* the reaction N2H4* + O* → NH2NH* + OH* on Ru(0001): optB88-vdW//rev-vdW-DF2 (remark: the same calculation in rev-vdW-DF2 missed its lab check) activation barrier with respect to the separately adsorbed reactants 0.59 eV
* elementary step *RhCl(CO)2 + *BH2 → *Rh(CO)2 + *BH2Cl on the Rh(211) surface: r2SCAN+rVV10//rev-vdW-DF2 (remark: the same calculation in rev-vdW-DF2 missed its lab check; the slab's lower magnetic state isn't used) activation barrier with respect to the separately adsorbed reactants 0.99 eV
* elementary step cyclo[CCHCHCHCHCH]* + O* -> cyclo[CCCHCHCHCH]* + OH* on the Mo(110) surface: optB88-vdW//rev-vdW-DF2 (remark: the same calculation in rev-vdW-DF2 missed its lab check) activation barrier with respect to the separately adsorbed reactants 1.64 eV
* elementary step CH2CH* + O* → CH2C* + OH* on Co(0001): r2SCAN+rVV10//rev-vdW-DF2 (remark: the same calculation in rev-vdW-DF2 missed its lab check) activation barrier with respect to the separately adsorbed reactants 0.97 eV
* Ta(CH3)3(NH2)Cl2(a) + H(a) → Ta(CH3)2(NH2)Cl2(a) + CH4(a) on an ε-TaN(10-11) slab terminated by N atoms: r2SCAN+rVV10//rev-vdW-DF2 (remark: the same calculation in rev-vdW-DF2 missed its lab check; a bond is so stretched that an adsorbate may be little more than its pieces; a pose with a barely broken bond is lower; the barrier may be far too high, as the path may not begin at the reactant's lowest pose; the path may not begin at the reactant's pose) activation barrier with respect to the separately adsorbed reactants 1.51 eV
* reaction Ni(tmeda)Cl2* + SiI3* → Ni(tmeda)Cl* + SiClI3* on Si-terminated NiSi2(111), tmeda: tetramethylethylenediamine: r2SCAN+rVV10//rev-vdW-DF2 (remark: the same calculation in rev-vdW-DF2 missed its lab check; the path may rise further; only an estimate, as no saddle converged) activation barrier with respect to the separately adsorbed reactants 1.00 eV
* reaction H2O* + O* → 2 OH* on Sc/Si-terminated ScSi(010) (axes c < a < b): optB88-vdW//rev-vdW-DF2 (remark: the same calculation in rev-vdW-DF2 missed its lab check; the program warned about an electronic state; a lower minimum lies just before the saddle; the top lies below the separated reactants or products) activation barrier with respect to the separately adsorbed reactants -0.24 eV
* the reaction NH3* + I* → NH2* + HI* on Al/Co-terminated CoAl(110): optB88-vdW//rev-vdW-DF2 (remark: the same calculation in rev-vdW-DF2 missed its lab check) activation barrier with respect to the separately adsorbed reactants 1.92 eV
* TiF4* + H* -> TiF3* + HF* on N/Ti-terminated TiN (100): optB88-vdW//rev-vdW-DF2 (remark: the same calculation in rev-vdW-DF2 missed its lab check; freeing the products takes more than this barrier; a reactant or product has no intact minimum) activation barrier with respect to the separately adsorbed reactants 2.28 eV
* reaction TiF4* + Al* → TiF3* + AlF* on Al-terminated γ-TiAl(110): rev-vdW-DF2 (remark: this method missed its lab check; the saddle is only one stage's, and another may be higher; DFT didn't follow the whole path) activation barrier with respect to the separately adsorbed reactants 0.40 eV
* Ti(N(CH3)2)2Cl2* + AlCl3* → Ti(N(CH3)2)2Cl* + AlCl4* on the Al-terminated Al3Ti(110) surface: optB88-vdW//rev-vdW-DF2 (remark: the same calculation in rev-vdW-DF2 missed its lab check; further bonds break past the saddle) activation barrier with respect to the separately adsorbed reactants 0.72 eV
* reaction of adsorbed HCl with adsorbed O to give adsorbed OH and adsorbed Cl on the Si-terminated (110) surface of Mo5Si3: r2SCAN+rVV10//rev-vdW-DF2 (remark: the same calculation in rev-vdW-DF2 missed its lab check) activation barrier with respect to the separately adsorbed reactants 0.11 eV
* the reaction CCHCHC* + O* → CCHCC* + OH* on W(110): rev-vdW-DF2 (remark: this method missed its lab check) activation barrier with respect to the separately adsorbed reactants 2.35 eV
* the reaction Ni(CH2CHCH2)(Cp)* + H* → Ni(CH2CHCH2)* + CpH* on Ni-terminated δ-Ni2Si(100) (axes b < a < c): r2SCAN+rVV10//rev-vdW-DF2 (remark: the same calculation in rev-vdW-DF2 missed its lab check) activation barrier with respect to the separately adsorbed reactants 0.61 eV
* elementary step CH3N(CH3)CH2C(CH3)(O)O* + O* → CH3N(CH2)CH2C(CH3)(O)O* + OH* on Cu(111): optB88-vdW//rev-vdW-DF2 (remark: the same calculation in rev-vdW-DF2 missed its lab check) activation barrier with respect to the separately adsorbed reactants 1.04 eV
* elementary step CHCHCHCHC* + O* → CHCCHCHC* + OH* on Ni(111): rev-vdW-DF2 (remark: this method missed its lab check; a much lower path may exist) activation barrier with respect to the separately adsorbed reactants 1.47 eV
* RuH2(PF3)4* + H* → RuH(PF3)4* + H2* on Ru/Si-terminated CsCl-type RuSi(110): rev-vdW-DF2 (remark: this method missed its lab check; only an estimate, as no saddle converged) activation barrier with respect to the separately adsorbed reactants 0.33 eV
* reaction SiH4* + Cl* → SiH3* + HCl* on Si-terminated C54-TiSi2(111) precovered with 7.3 Cl per nm², surface cell area 1.36 nm²: optB88-vdW//rev-vdW-DF2 (remark: the same calculation in rev-vdW-DF2 missed its lab check on clean surfaces' barriers; the surface itself rearranges; the layer rearranges into a lower form than its reference; an adsorbed state may be short-lived; the layer has a lower arrangement that the search missed; the layer rearranges into a higher form than its reference, and a lower one may exist; may include a further rebuilding of the surface; a lower path may have been missed) activation barrier with respect to the separately adsorbed reactants 1.65 eV, reverse activation barrier from the separately adsorbed products 1.07 eV
* the reaction hfac* + HI* → Hhfac* + I* on Ir(111), Hhfac: hexafluoroacetylacetone (enol), hfac: hexafluoroacetylacetonate: optB88-vdW//rev-vdW-DF2 (remark: the same calculation in rev-vdW-DF2 missed its lab check; the top lies below the separated reactants or products) activation barrier with respect to the separately adsorbed reactants -0.04 eV
* the reaction RhCp(CO)2* + H* → Rh(CO)2* + CpH* on Al/Rh-terminated RhAl(110): r2SCAN+rVV10//rev-vdW-DF2 (remark: the same calculation in rev-vdW-DF2 missed its lab check; the saddle has no imaginary mode on a rigid slab; the saddle is only one stage's, and another may be higher; the barrier may be too low, as DFT didn't follow the whole path; DFT didn't follow the whole path) activation barrier with respect to the separately adsorbed reactants 1.17 eV
* the reaction PtF2* + H* → PtF* + HF* on Si-terminated PtSi(011) (axes b < a < c): optB88-vdW//rev-vdW-DF2 (remark: the same calculation in rev-vdW-DF2 missed its lab check; a lower minimum lies just before the saddle; only an estimate, as no saddle converged; further bonds break past the saddle) activation barrier with respect to the separately adsorbed reactants 1.01 eV
* reaction Mo((CH3)3CN)2(N(CH3)2)2* + H* → Mo((CH3)3CN)2(N(CH3)2)* + HN(CH3)2* on Si-terminated tetragonal MoSi2(112): rev-vdW-DF2 (remark: this method missed its lab check; the barrier may be far too high, as the path may not begin at the reactant's lowest pose) activation barrier with respect to the separately adsorbed reactants 1.59 eV
* reaction TiCl4* + SiCl3* → TiCl3* + SiCl4* on Si-terminated TiSi(210) (axes b < c < a): RPBE//rev-vdW-DF2 activation barrier with respect to the separately adsorbed reactants 2.06 eV
* reaction Zr(N(CH3)2)* + H* → Zr* + HN(CH3)2* on Si-terminated ZrSi2(021) (axes c < a < b): optB88-vdW//rev-vdW-DF2 (remark: the same calculation in rev-vdW-DF2 missed its lab check) activation barrier with respect to the separately adsorbed reactants 2.25 eV
* conversion of adsorbed AlH3I and adsorbed ScI2 into adsorbed AlH2I and adsorbed ScHI2 on Al/Sc-terminated Al3Sc(111): RPBE//rev-vdW-DF2 (remark: a pose with a barely broken bond is lower; the barrier may be too low, as DFT didn't follow the whole path; a lower minimum lies just before the saddle; the top lies below the separated reactants or products) activation barrier with respect to the separately adsorbed reactants -0.60 eV
* Al(CH3)2ClF* + TaF4* → Ta(CH3)F4* + Al(CH3)ClF* step on the (110) surface of Al3Ta with Al termination: r2SCAN+rVV10//rev-vdW-DF2 (remark: the same calculation in rev-vdW-DF2 missed its lab check; the saddle is only one stage's, and another may be higher; the barrier may be too low, as DFT didn't follow the whole path; DFT didn't follow the whole path) activation barrier with respect to the separately adsorbed reactants 0.83 eV
* surface reaction MoO(OH)N(ads) + H(ads) → MoON(ads) + H2O(ads) on Mo/N-terminated β-Mo2N(001): rev-vdW-DF2 (remark: this method missed its lab check; the saddle is only one stage's, and another may be higher; DFT didn't follow the whole path) activation barrier with respect to the separately adsorbed reactants 1.85 eV
* Co(CH2CHCH2)(ads) + H(ads) → Co(ads) + CH3CHCH2(ads) on Si-terminated CoSi2(111): optB88-vdW//rev-vdW-DF2 (remark: the same calculation in rev-vdW-DF2 missed its lab check; the saddle is only one stage's, and another may be higher; DFT didn't follow the whole path) activation barrier with respect to the separately adsorbed reactants 1.22 eV